Simulation summary

Task: estimate the r2SCAN result for Pd4Ge in P4/nbm.
Answer: formation energy -0.31 eV/atom

Q: What does r2SCAN give for Zn2HgS2Te in P3m1?
A: The formation energy is -0.54 eV/atom.